{"formula": "H-decorated dangling bond on an As atom bonded to two Ga and one In near the interface between Al₂O₃ and the In₀.₅Ga₀.₅As(110) substrate", "case": "0.6 Å into the In0.5Ga0.5As from interface 1, the upper (110) face of In0.5Ga0.5As against Al2O3", "xc": "r2SCAN meta-GGA", "remark": "one site in one model; one charge is only metastable; a lower structure may be missing; includes a wider rearrangement of the stack; the carrier is trapped on other atoms nearby; the same calculation in HSE06 missed its lab check", "transition level above valence band of In0.5Ga0.5As (+2/+1) [eV]": -0.45}